Computed values

CCSD(T)//PBE0-D3(BJ) gives the gas-phase reaction InMe2(SH) → InMe2 + SH (remark: not checked against measurements) a DH_298 (bond dissociation enthalpy) of 332.1 kJ mol⁻¹. scalar-relativistic MP2 predicts that an isolated K⁰–Zr⁰ atom pair (lowest-energy state found, zero impact parameter, as a function of c.m. collision energy) (remark: not checked against measurements) has a distance of closest approach at 1 eV of 2.342 angstrom, a distance of closest approach at 3 eV of 2.027 angstrom, a distance of closest approach at 10 eV of 1.695 angstrom, a distance of closest approach at 30 eV of 1.395 angstrom, a distance of closest approach at 100 eV of 1.074 angstrom and a distance of closest approach at 300 eV of 0.814 angstrom. r²SCAN+rVV10 predicts that the reaction O-AlMe2* + H2O → O-AlMe(OH)* + CH4 (co-reactant's ligand exchange; following O-H* + AlMe3 → O-AlMe2* + CH4; the grafted Al is bonded to one O and one OH of the surface) on OH-terminated α-Al2O3(0001) with a bridging-OH coverage of 15.3 per nm² (1.37 nm² slab cell) (remark: not checked against measurements) has a binding energy before reaction (negative if bound) of -0.71 eV, an E(separated products) − E(separated reactants) of -1.63 eV, an overall reaction energy at the best site found, separated reactants to separated products of -1.84 eV, an energy of the adsorbed products relative to the separated reactants, before desorption of -1.79 eV and a product desorption energy of 0.15 eV. PBEsol + Boltzmann transport with a constant mean free path gives Y5Ge4 (Cmce) (r2SCAN-relaxed structure, b < c < a) (remark: the same calculation in r2SCAN missed its lab check; so anisotropic that a polycrystal's value can lie far from the mean) an apparent charge-carrier density from the modulus of the mean Hall constant at 295 K of 0.531 ×10²² cm⁻³ and a μ_H/λ at 295 K (mean free path λ in nm) of 3.51 cm2/V·s. DFT-PBEsol predicts that off-center B_Ag in elemental silver (Ag) (Fm-3m) (remark: not checked against measurements) has a formation energy relative to the most stable B site of 0.90 eV. DFT-r2SCAN gives Mn-decorated Σ5 (210)[001] symmetric tilt GB in face-centred cubic Rh (replacing Rh, 3.1 solute atoms per nm²) a min. Mn-Rh interatomic distance, d_min of 2.79 angstrom, a Q_Bader of solute Mn of 0.91 e, an increase in normal expansion over the pure, solute-free grain boundary of 0.03 angstrom and a m_Mn, magnetic moment of the Mn solute of 4.07 Bohr magnetons. r²SCAN+rVV10//rev-vdW-DF2 gives the reaction CHNH(a) → CNH(a) + H(a) on Al-terminated γ-TiAl(110) (remark: the same calculation in rev-vdW-DF2 missed its lab check; the slab's lower magnetic state isn't used) a reaction barrier measured from the adsorbed reactant of 0.28 eV. transition-state theory on RPBE//r²SCAN+rVV10 predicts that the reaction O-InMe2* + H2O → O-InMe(OH)* + CH4 (co-reactant's ligand exchange; following O-H* + InMe3 → O-InMe2* + CH4; the grafted In is bonded to one O and one OH of the surface) on hydroxylated cubic bixbyite In2O3(111) with 3.4 bridging OH groups per nm² (1.78 nm² slab cell) (remark: r2SCAN+rVV10 missed its lab check on barriers; a higher saddle may lie on the way; the barrier may be largely the molecule's release from another site) has a log10(k/s⁻¹) from the adsorbed state at 400 °C of 4.5.